{"compound": "alpha-Al2O3", "system": "substitutional nitrogen on the oxygen site neighboring an oxygen-site vacancy, defect charge of +3", "method": "r²SCAN", "remark": "such values missed their lab check, which had only other elements", "initial-state Al 2p BE shift vs. the perfect crystal (avg. of 2 atoms, 1.9 Å from defect center) [eV]": 0.70, "initial-state Al 2p BE shift vs. the perfect crystal (avg. of 2 atoms, 2.7 Å from defect center) [eV]": 1.47, "initial-state Al 2p BE shift vs. the perfect crystal (avg. of 2 atoms, 3.1 Å from defect center) [eV]": 1.40}